Calculated properties

| crystal | symmetry | functional | remark | energy of mixing from Ga2PN and Al2PN in the P4/mmm structure [meV/atom] |
|---|---|---|---|---|
| tetragonal GaAl<sub>3</sub>P<sub>2</sub>N<sub>2</sub> | I4/mmm | GAM | doubtful: the cell and its end members may not have kept one structure | 13.78 |